First-principles data

When gaseous RuMeCl3⁺ (doublet, cation of: trichloro(methyl)ruthenium) is calculated with ωB97X-D3(BJ), the stockholder (Hirshfeld) charge on Ru is 0.66 e, the Hirshfeld charge on the CH₃ ligand is 0.15 e, the lowest Cl Hirshfeld atomic charge is 0.05 e, the maximum Cl partial atomic charge (Hirshfeld) is 0.08 e, the Hirshfeld spin on Ru is 0.70 and the Hirshfeld spin on the Me ligand is 0.01.
We ran ωB97X-D3(BJ) on gaseous Ru(CO)4(CNMe)⁻ (doublet, in loosely held pieces, anion of: tetracarbonyl(methyl isocyanide)ruthenium) and found that its stockholder (Hirshfeld) charge on Ru is 0.07 e and its Hirshfeld spin on Ru is 0.34.
When gaseous RuCl3Br⁺ (doublet, cation of: bromotrichlororuthenium) is calculated with ωB97X-D3(BJ), the stockholder (Hirshfeld) charge on Ru is 0.62 e, the Hirshfeld charge per Cl atom is 0.07 e, the stockholder (Hirshfeld) charge on Br is 0.16 e, the Hirshfeld spin on Ru is 0.59, the Hirshfeld ρ_s per Cl atom is 0.09 and the Hirshfeld spin on Br is 0.13.
We ran ωB97X-D3(BJ) on gaseous RuF(CO)4 (name: tetracarbonylfluororuthenium) and found that its stockholder (Hirshfeld) charge on Ru is 0.32 e, its stockholder (Hirshfeld) charge on F is -0.38 e, its lowest sum of C and O Hirshfeld charges within one carbonyl ligand is -0.05 e, its most positive stockholder (Hirshfeld) charge on a single carbon monoxide ligand is 0.05 e, its Hirshfeld spin on Ru is 0.63 and its Hirshfeld spin on F is 0.05.
We ran ωB97X-D3(BJ) on gaseous Ru(CO)(NH3) (name: ammine(carbonyl)ruthenium) and found that its stockholder (Hirshfeld) charge on Ru is 0.06 e, its Hirshfeld partial charge on the carbonyl (CO) ligand is -0.27 e, its Hirshfeld charge on the NH3 ligand is 0.22 e, its Hirshfeld spin on Ru is 1.97, its Hirshfeld spin population on the carbonyl ligand is 0.00 and its NH3 Hirshfeld spin population is 0.04.
We ran ωB97X-D3(BJ) on gaseous Ru(CO)4(NMe3)⁺ (doublet, cation of: tetracarbonyl(trimethylamine)ruthenium) and found that its stockholder (Hirshfeld) charge on Ru is 0.31 e, its lowest sum of C and O Hirshfeld charges within one carbonyl ligand is 0.07 e, its most positive stockholder (Hirshfeld) charge on a single carbon monoxide ligand is 0.09 e, its Hirshfeld charge on the trimethylamine ligand is 0.36 e, its Hirshfeld spin on Ru is 0.65 and its minimum stockholder (Hirshfeld) spin population summed over C and O of one carbonyl ligand is 0.05.
We ran ωB97X-D3(BJ) on gaseous Ru(dmae) (name: (2-dimethylaminoethoxo)ruthenium) (remark: a ground state's spin is unsure) and found that its stockholder (Hirshfeld) charge on Ru is 0.10 e, its Hirshfeld charge on the 2-dimethylaminoethoxo ligand is -0.11 e, its Hirshfeld spin on Ru is 0.92 and its Hirshfeld spin population on the 2-dimethylaminoethoxo ligand is 0.08.
When gaseous RuCpMe(CO)⁺ (doublet, cation of: carbonyl(cyclopentadienyl)(methyl)ruthenium) is calculated with ωB97X-D3(BJ), the stockholder (Hirshfeld) charge on Ru is 0.53 e, the Hirshfeld (stockholder) charge of coordinated cyclopentadienyl is 0.36 e, the Hirshfeld charge on the CH₃ ligand is 0.01 e, the Hirshfeld partial charge on the carbonyl (CO) ligand is 0.10 e, the Hirshfeld spin on Ru is 0.77 and the Hirshfeld spin population on the Cp ligand is 0.11.
We ran ωB97X-D3(BJ) on gaseous RuCl2(OH)⁺ (triplet, cation of: dichloro(hydroxo)ruthenium) and found that its stockholder (Hirshfeld) charge on Ru is 0.76 e, its Hirshfeld charge per Cl atom is 0.09 e, its charge on the hydroxy group from Hirshfeld population analysis is 0.06 e, its Hirshfeld spin on Ru is 1.48, its Hirshfeld ρ_s per Cl atom is 0.23 and its unpaired spin population on the hydroxyl ligand from Hirshfeld analysis is 0.06.
When gaseous RuOCl2⁺ (doublet, cation of: dichlorooxoruthenium) is calculated with ωB97X-D3(BJ), the stockholder (Hirshfeld) charge on Ru is 0.82 e, the stockholder (Hirshfeld) charge on O is -0.04 e, the Hirshfeld charge per Cl atom is 0.11 e, the Hirshfeld spin on Ru is 0.66, the Hirshfeld spin on O is -0.12 and the Hirshfeld ρ_s per Cl atom is 0.23.
We ran ωB97X-D3(BJ) on gaseous Ru(allyl)(cod)⁻ (singlet, anion of: (allyl)(1,5-cyclooctadiene)ruthenium) and found that its stockholder (Hirshfeld) charge on Ru is 0.34 e, its allyl Hirshfeld charge is -0.51 e and its Hirshfeld charge on the 1,5-cyclooctadiene ligand is -0.82 e.
We ran ωB97X-D3(BJ) on gaseous RuEt(CO)⁻ (singlet, anion of: carbonyl(ethyl)ruthenium) (remark: a ground state's spin is unsure) and found that its stockholder (Hirshfeld) charge on Ru is -0.22 e, its Hirshfeld partial charge on the ethyl (Et) ligand is -0.34 e and its Hirshfeld partial charge on the carbonyl (CO) ligand is -0.44 e.
We ran ωB97X-D3(BJ) on gaseous RuH2(PF3)3 (name: dihydridotris(trifluorophosphine)ruthenium) and found that its stockholder (Hirshfeld) charge on Ru is 0.06 e, its lowest H Hirshfeld atomic charge is -0.09 e, its maximum H partial atomic charge (Hirshfeld) is -0.05 e, its least positive Hirshfeld charge on one trifluorophosphine ligand is -0.01 e and its most positive Hirshfeld charge on one trifluorophosphine ligand is 0.04 e.
When gaseous Ru(CO)(PF3)⁻ (doublet, anion of: carbonyl(trifluorophosphine)ruthenium) is calculated with ωB97X-D3(BJ), the stockholder (Hirshfeld) charge on Ru is -0.09 e, the Hirshfeld partial charge on the carbonyl (CO) ligand is -0.40 e, the Hirshfeld charge of the trifluorophosphine ligand is -0.51 e, the Hirshfeld spin on Ru is 1.01, the Hirshfeld spin population on the carbonyl ligand is 0.01 and the Hirshfeld spin population on the trifluorophosphine ligand is -0.02.
When gaseous RuO2I2⁻ (doublet, anion of: diiododioxoruthenium) is calculated with ωB97X-D3(BJ), the stockholder (Hirshfeld) charge on Ru is 0.45 e, the Hirshfeld charge per O atom is -0.42 e, the Hirshfeld charge per I atom is -0.31 e, the Hirshfeld spin on Ru is 0.47, the Hirshfeld ρ_s per O atom is 0.31 and the Hirshfeld ρ_s per I atom is -0.03.
When gaseous Ru(chd)⁻ (doublet, anion of: (1,3-cyclohexadiene)ruthenium) is calculated with ωB97X-D3(BJ), the stockholder (Hirshfeld) charge on Ru is -0.31 e, the Hirshfeld charge on the 1,3-cyclohexadiene ligand is -0.69 e, the Hirshfeld spin on Ru is 0.92 and the Hirshfeld spin population on the 1,3-cyclohexadiene ligand is 0.08.